the reaction SiCl3CH3* → CH3* + SiCl3* on Si-terminated IrSi(011) (axes b < a < c) was studied in optB88-vdW//rev-vdW-DF2 (remark: the same calculation in rev-vdW-DF2 missed its lab check; only an estimate, as no saddle converged), where its barrier height from the adsorbed reactant to the transition state equals 1.32 eV and its transition-state level on the energy profile, with the gas-phase reactant as zero equals 0.74 eV.
Within RPBE//rev-vdW-DF2, the reaction cyclo[C(CH2CH3)CH(O)CHCHCHCH]* → PhEt* + O* on Ru(10-11) (PhEt: ethylbenzene) is found to have a barrier height from the adsorbed reactant to the transition state of 0.31 eV.